{"formula": "amorphous SiO2 (low density)", "case": "one N2 molecule, saddle-point configuration at one amorphous cell's bottleneck, nearest atom 2.66 Å from the bottleneck center in the gas-free matrix, minimum penetrant–matrix distance N–O 2.74 Å", "xc": "r2SCAN+rVV10", "remark": "the glass is a bond-switching model; what the saddle joins is unconfirmed; the barrier is only a lower bound for its path; one of the path's saddles is unconfirmed, so the barrier may be too low", "net charge of the molecule from Bader analysis [e]": -0.01, "molecular bond distance d_mol [angstrom]": 1.115, "max. glass-atom displacement [angstrom]": 0.17, "strain energy of the glass network [eV]": 0.06}
{"formula": "OSG (SiCOH) with two methyl groups per three Si atoms (modeled as Si27C18O45H54)", "case": "one NH3 molecule, bottleneck of one cell, centre to nearest atom in the undisturbed glass: 1.9 Å, closest contact: H–H 2.11 Å, transition state", "xc": "r2SCAN+rVV10", "remark": "the glass is a bond-switching model; what the saddle joins is unconfirmed; the barrier is only a lower bound for its path; a lower path may be missing", "net charge of the molecule from Bader analysis [e]": 0.00, "length of the molecule's longest bond [angstrom]": 1.020, "max. glass-atom displacement [angstrom]": 0.71, "strain energy of the glass network [eV]": 0.18}
{"formula": "amorphous SiBCN containing 8 atomic percent hydrogen (modeled as Si28B24N54C8H10)", "case": "one CO2 molecule, at rest in the lowest-energy site of one cell, centered 2.78 Å from the nearest atom of the pristine glass, shortest contact O–H 2.20 Å", "xc": "r2SCAN+rVV10", "remark": "the glass is a bond-switching model; for the intact gas, which may also react with the glass", "net charge of the molecule from Bader analysis [e]": -0.07, "length of the molecule's longest bond [angstrom]": 1.171, "max. glass-atom displacement [angstrom]": 0.18, "strain energy of the glass network [eV]": 0.01}
{"formula": "hydrogenated amorphous silicon carbonitride (SiCN:H) with 39% H (modelled as Si36N22C28H54)", "case": "one Cl2 molecule, at one cell's lowest site, centred 2.85 Å from the nearest atom of the undisturbed glass, closest contact Cl to H 2.44 Å, at rest", "xc": "r2SCAN+rVV10", "remark": "the glass is a bond-switching model; for the intact gas, which may also react with the glass", "net charge of the molecule from Bader analysis [e]": -0.06, "molecular bond distance d_mol [angstrom]": 1.999, "max. glass-atom displacement [angstrom]": 0.62, "strain energy of the glass network [eV]": 0.05}
{"formula": "hydrogenated amorphous silicon, with 10% H (modelled as H12Si108)", "case": "one H2O molecule, at one cell's lowest site, centred 2.81 Å from the nearest atom of the undisturbed glass, closest contact H to Si 2.52 Å, at rest", "xc": "r2SCAN+rVV10", "remark": "a learned potential made the glass; for the intact gas, which may also react with the glass", "net charge of the molecule from Bader analysis [e]": -0.07, "length of the molecule's longest bond [angstrom]": 0.975, "max. glass-atom displacement [angstrom]": 0.11, "strain energy of the glass network [eV]": 0.04}
{"formula": "hydrogenated amorphous silicon carbide (SiC:H) with 42% H (modelled as Si40C44H60)", "case": "one CH4 molecule, at one cell's bottleneck, centred 1.52 Å from the nearest atom of the undisturbed glass, closest contact H to H 1.77 Å, at the transition state", "xc": "r2SCAN+rVV10", "remark": "the glass is a bond-switching model; a lower path may be missing", "net charge of the molecule from Bader analysis [e]": 0.00, "length of the molecule's longest bond [angstrom]": 1.089, "max. glass-atom displacement [angstrom]": 1.27, "strain energy of the glass network [eV]": 0.61}
{"formula": "amorphous SiOCN with 11% H (modelled as Si40O40N18C10H14)", "case": "one H2 molecule, at one cell's lowest site, centred 2.55 Å from the nearest atom of the undisturbed glass, closest contact H to H 2.40 Å, at rest", "xc": "r2SCAN+rVV10", "remark": "the glass is a bond-switching model", "net charge of the molecule from Bader analysis [e]": 0.00, "molecular bond distance d_mol [angstrom]": 0.748, "max. glass-atom displacement [angstrom]": 0.04, "strain energy of the glass network [eV]": 0.00}
{"formula": "amorphous Al2O3", "case": "one N2 molecule, at one cell's lowest site, centred 1.64 Å from the nearest atom of the undisturbed glass, closest contact N to Al 2.45 Å, at rest", "xc": "r2SCAN+rVV10", "remark": "a learned potential made the glass; bonds of the glass change; for the intact gas, which may also react with the glass", "net charge of the molecule from Bader analysis [e]": -0.12, "molecular bond distance d_mol [angstrom]": 1.113, "max. glass-atom displacement [angstrom]": 1.46, "strain energy of the glass network [eV]": 0.36, "residual deformation energy of the host after guest removal [eV]": 0.27}
{"formula": "non-crystalline Si4O5N2", "case": "one Cl2 molecule, saddle-point configuration at one model cell's migration bottleneck, inside a ring containing 8 Si, 2 N and 6 O, centre 1.82 Å from the nearest atom of the guest-free glass, minimum guest–host distance 2.64 Å (Cl–O)", "xc": "r2SCAN+rVV10", "remark": "a learned potential made the glass; for the intact gas, which may also react with the glass", "net charge of the molecule from Bader analysis [e]": -0.01, "molecular bond distance d_mol [angstrom]": 1.966, "max. glass-atom displacement [angstrom]": 0.76, "strain energy of the glass network [eV]": 1.21}
{"formula": "amorphous sp² network of BN", "case": "one NH3 molecule, at rest in the lowest-energy site of one cell, centered 2.03 Å from the nearest atom of the pristine glass, shortest contact N–B 1.53 Å", "xc": "r2SCAN+rVV10", "remark": "the glass is a bond-switching model; bonds of the glass change; for the intact gas, which may also react with the glass", "net charge of the molecule from Bader analysis [e]": -0.01, "length of the molecule's longest bond [angstrom]": 1.040, "max. glass-atom displacement [angstrom]": 1.33, "strain energy of the glass network [eV]": 1.26, "residual deformation energy of the host after guest removal [eV]": 0.38}
{"formula": "amorphous carbon-doped silicon oxide (SiCOH) with a methyl/Si molar ratio of unity (represented by Si22C22O33H66)", "case": "one NH3 molecule, static geometry at the minimum-energy site of one simulation cell, centre 1.94 Å from the closest atom of the guest-free glass, closest contact H···H = 2.29 Å", "xc": "r2SCAN+rVV10", "remark": "the glass is a bond-switching model", "net charge of the molecule from Bader analysis [e]": 0.01, "length of the molecule's longest bond [angstrom]": 1.020, "max. glass-atom displacement [angstrom]": 0.65, "strain energy of the glass network [eV]": 0.07}
{"formula": "non-crystalline HfO2", "case": "one H2 molecule, transition state at a single cell's bottleneck: centre to nearest atom of the empty glass 1.28 Å, ring composition 4 Hf and 4 O, shortest guest–glass separation H···O 1.48 Å", "xc": "r2SCAN+rVV10", "remark": "a learned potential made the glass; bonds of the glass change; for the intact gas, which may also react with the glass", "net charge of the molecule from Bader analysis [e]": -0.04, "molecular bond distance d_mol [angstrom]": 0.773, "max. glass-atom displacement [angstrom]": 0.74, "strain energy of the glass network [eV]": 1.16}
{"formula": "a-SiOC (9 at.% C, H-free, Si42C10O64 supercell)", "case": "one CO2 molecule, transition state at a single cell's bottleneck: centre to nearest atom of the empty glass 2.27 Å, ring composition 7 Si and 7 O, shortest guest–glass separation C···O 2.43 Å", "xc": "r2SCAN+rVV10", "remark": "the glass is a bond-switching model; for the intact gas, which may also react with the glass", "net charge of the molecule from Bader analysis [e]": -0.03, "length of the molecule's longest bond [angstrom]": 1.168, "max. glass-atom displacement [angstrom]": 0.29, "strain energy of the glass network [eV]": 0.31}
{"formula": "non-crystalline Al2SiO5", "case": "one N2 molecule, at rest in the lowest-energy site of one cell, centered 2.39 Å from the nearest atom of the pristine glass, shortest contact N–Al 2.24 Å", "xc": "r2SCAN+rVV10", "remark": "a learned potential made the glass; bonds of the glass change", "net charge of the molecule from Bader analysis [e]": -0.07, "molecular bond distance d_mol [angstrom]": 1.112, "max. glass-atom displacement [angstrom]": 0.35, "strain energy of the glass network [eV]": 0.25}
{"formula": "hydrogenated amorphous silicon nitride (SiN:H) with 20% H (modelled as Si44N62H26)", "case": "one NO molecule, at one cell's lowest site, centred 2.97 Å from the nearest atom of the undisturbed glass, closest contact N to H 2.44 Å, at rest", "xc": "r2SCAN+rVV10", "remark": "the glass is a bond-switching model; the search can miss sites where the gas takes an electron or reacts; a lower site may be missing", "net charge of the molecule from Bader analysis [e]": -0.03, "on-molecule spin as a fraction of the free-molecule spin (S/S_free)": 0.99, "molecular bond distance d_mol [angstrom]": 1.165, "max. glass-atom displacement [angstrom]": 0.04, "strain energy of the glass network [eV]": 0.00}
{"formula": "amorphous SiO2 with one OH group to six Si (modelled as Si36O75H6)", "case": "one CO2 molecule, at one cell's bottleneck, in a ring of 9 Si and 9 O atoms, centred 1.22 Å from the nearest atom of the undisturbed glass, closest contact C to O 2.44 Å, at the transition state", "xc": "r2SCAN+rVV10", "remark": "the glass is a bond-switching model; a lower path may be missing", "net charge of the molecule from Bader analysis [e]": -0.04, "length of the molecule's longest bond [angstrom]": 1.168, "max. glass-atom displacement [angstrom]": 2.05, "strain energy of the glass network [eV]": 0.93}